DFT results

tetragonal KNa2AsO4 in I-42m | DFT (r2SCAN) | theoretical density: 3.14 g/cm3 | energy above the convex hull of competing phases: -9 meV atom⁻¹ | E_coh: 4.03 eV atom⁻¹